DFT-r2SCAN gives Nb3AlC2 (space group P6_3/mmc) a shear modulus of 148 GPa and a Young's modulus of 361 GPa.
r²SCAN, at 300 K with vibrations predicts that ordered Ga0.25Al1.75O3 (space group R-3) has a mean atomic volume at room temperature (r²SCAN, lattice vibrations included) of 8.74 Å3/atom.
r²SCAN+U, by a search for non-collinear orders gives NaLiFe2Si4O12 (space group C2) a net magnetisation with non-collinear spins allowed of 0.00 μB per formula unit.
DFT (HSE06) gives CaV3O5 (space group P2_1/m) a HSE06 starting-point band gap for G0W0 of 1.38 eV.
DFT-HSE06 gives KCrV2O7 (space group P2/c) a modulus of elasticity (HSE06) of 98 GPa, a modulus of rigidity from HSE06 of 39 GPa and a K0 of 67.7 GPa.
DFT-r2SCAN gives a (110)-oriented surface of V2RuB2 (space group P4/mbm) an E_surf of 3.27 J/m^2.
DFT-r2SCAN predicts that MnCoGa (space group P3m1) has a formation enthalpy of -0.18 eV/atom.
r²SCAN+rVV10 predicts that a (211)-oriented surface of Ga2SiSe (space group I-42d) has an E_surf of 0.89 J/m^2.